Simulation summary

Sr7MgBe13As14 (P3)
functional: DFT (r2SCAN)
shear modulus of elasticity: 48 GPa
modulus of elasticity in tension: 117 GPa

NaCuAl2Si (P4/nmm)
functional: DFT (r2SCAN)
shear modulus of elasticity: 33.4 GPa
modulus of elasticity in tension: 83.1 GPa

GaThTe3 (R-3)
functional: r2SCAN+rVV10
mass density: 6.36 g/cc
decomposition energy ΔEd (compound minus competing phases): 125 meV per atom
cohesive energy of the solid: 4.28 eV per atom

NiIr2(031) (Immm)
functional: the study of adsorption in HSE06 (starting from r2SCAN's structures)
ΔE_N* (HSE06): -0.52 eV
ΔE_O* (HSE06): 0.19 eV
nitrogen adsorption energy minus oxygen adsorption energy with the HSE06 hybrid functional: -0.72 eV

Ni3Rh2AgGa4Bi(100) (P4/nmm), slab: large
functional: RPBE
RPBE ΔE_ads(*H): -0.13 eV

Sr2SnO3 (P2_1/c)
functional: DFT (r2SCAN)
E_f: -2.5 eV per atom

HgAs2O6(11-20) (P-31m)
functional: DFT (r2SCAN)
γ_surf: 0.7 J m⁻²

LaMg2Ni9 (R-3m), (10-11) surface
functional: DFT (r2SCAN)
WF: 3.2 eV